Calculated properties

a mean-field microkinetic model on optB88-vdW//rev-vdW-DF2 (worse than guessing on published processes) predicts that the HfN film grown by thermal ALD from sequential HfI₄ and NH₃ exposures, in that order, on Hf/N-terminated HfN(100) (doses: 10 Pa for 2 s then 100 Pa for 10 s, with 5 s purges) (remark: this model missed its lab check; the model lacks some of a nitride's states, so a lack of growth may be false; saturation is unsure, as dense layers rebuild the surface; no growth of HfN; that may be false, as this functional puts deposition too far uphill) has a net areal density of Hf atoms added per cycle at 100 °C of 0.00 atoms/nm², a net areal density of N atoms added per cycle at 100 °C of 0.00 atoms/nm², a net areal density of Hf atoms added per cycle at 200 °C of 0.00 atoms/nm², a net areal density of N atoms added per cycle at 200 °C of 0.00 atoms/nm², a net areal density of Hf atoms added per cycle at 300 °C of 0.00 atoms/nm² and a net areal density of N atoms added per cycle at 300 °C of 0.00 atoms/nm².
r²SCAN predicts that an O atom (bonded to 1 In and 3 Zn; 3.83 Å from the defect) at an O vacancy (charge +2; the missing O was bonded to 2 In and 2 Zn; nearest metals Zn at 2.0 Å, In at 2.4 Å, Zn at 2.6 Å, In at 2.9 Å and Zn at 3.3 Å) in a-InZnO (In:Zn = 1:5) (remark: such values missed their lab check; a learned potential made the glass) has a ¹⁷O quadrupole coupling constant (C_Q) of -2.33 MHz and a quadrupole asymmetry parameter η of 0.76.
HSE gives interstitial arsenic in zinc-blende boron monophosphide (in the q = +1 charge state) (remark: from a small supercell, whose images affect the defect strongly) a distance between As and its nearest B neighbour of 1.93 angstrom, a k_stretch(As–B) for the nearest B of 15.8 eV/Å², a distance between As and its nearest P neighbour of 2.09 angstrom, a k_stretch(As–P) for the nearest P of 21.1 eV/Å², an arsenic–boron separation for the 2nd to 3rd closest neighbouring boron atoms of 2.20 angstrom and a k_stretch(As–B) for the 2nd–3rd closest B atoms to As of 4.5 eV/Å².
r2SCAN+rVV10 gives cubic zinc-blende AlN with 8.33% of the cations substituted by Zn and 8.33% by Sn (stress-free, Al₄₀Zn₄Sn₄N₄₈ SQS supercell, one configuration) (remark: not checked against measurements) an energy relative to the wurtzite-type (B4) structure of 19.7 meV per formula unit.
DFT-LDA predicts that HfO₂:Ca (Pca2₁, 6.25% cation-site substitution, 3.12% of O sites vacant for charge balance) ((001) film, in-plane biaxial strain -2%, a single quasi-random Hf₃₀Ca₂O₆₂ configuration, best (lowest) unconstrained path found for reversing P in 32 f.u.) (remark: not checked against measurements; the path passes a structure below both polar states) has a ferroelectric switching barrier of 28.7 meV per formula unit.
HSE06 on r2SCAN+rVV10 geometries gives cubic zinc-blende GaN with 4.17% of the cations substituted by Sr and 4.17% by Hf (stress-free, Ga₄₄Sr₂Hf₂N₄₈ SQS supercell, one configuration) (remark: not checked against measurements) a ΔE_v relative to wurtzite (anion alignment) of 0.43 eV and a conduction-band offset relative to the wurtzite phase, aligned at the anions of -0.17 eV.
r2SCAN+rVV10 gives AlN (wurtzite), Mg content 16.7% and Ti content 16.7% of cation sites ((0001) film, in-plane biaxial strain -1%, a single quasi-random Al₃₂Mg₈Ti₈N₄₈ configuration, best (lowest) unconstrained path found for reversing P in 48 f.u.) an average volume per cation in the transition-state structure of 21.91 Å3, an axial ratio c/a of the saddle-point configuration of 1.613 and a computed bandgap (at the transition state) of 1.8 eV.
r2SCAN+rVV10 gives tetragonal (P42/nmc) ZrO₂ co-doped with 6.25 at.% Ge and 6.25 at.% Ce (cation basis) (stress-free, Zr₂₈Ge₂Ce₂O₆₄ SQS supercell, one configuration) (remark: this method missed its lab check) an energy relative to the polar orthorhombic Pca2_1 phase of -57.4 meV per formula unit.
RPBE on r2SCAN geometries gives Y substituting for Ru in amorphous Ru₃₇Ta₃₇N₂₆ (unweighted average over sites) (remark: not checked against measurements; a learned potential made the glass; some hops differ from the host atom's; only 1 site gave a value; sites were chosen for an easy hop of the host's atom) a binding energy to a neighboring Ru vacancy (positive = attractive) of 0.23 eV.
HISS gives H_i near the interface of In₀.₅Ga₀.₅As grown pseudomorphically on InP(001) (in InP, 1.1 Å from interface 1, +1 charge state attached to 1 P, -1 charge state attached to 2 In) (remark: one site in one model; shallow levels aren't counted; its depth differs with its charge) a stable charge state across the In₀.₅Ga₀.₅As band gap of 1 e.
r2SCAN+rVV10 gives the reaction Si-N + HBr → Si-Br + H-N of one molecule with one Si-N bond in amorphous SiOCN with 11% H (modelled as Si40O40N18C10H14) (at one 1.74 Å bond picked as typical, with the attacked Si bonded to 3 O and 1 N, and the leaving N to 1 H and 2 Si at angles of 107° and 139° to the bond) (remark: not checked against measurements; the glass is a bond-switching model) an energy of the unreacted molecule adjacent to the bond vs. the isolated molecule and guest-free glass of -0.47 eV.
PBE0-D3(BJ)/SMD//B3LYP-D4 gives aqueous HF₂⁻ etching of the Si-O bond of Si(CH₃)₂-O in the ring cluster Si(CH₃)₂O(SiH₂O)₃ (model of a low-k organosilicate dielectric) (microsolvated by 3 extra waters, 1 mol/L etchant, associative route) (remark: this method missed its lab check; in ωB97M-V/SMD it lies below a neighboring minimum, so is no barrier from that side) a relative Gibbs energy of TS2 (Si-O cleavage and H transfer, 25 °C, separated reactants = 0) of 76.0 kJ mol⁻¹.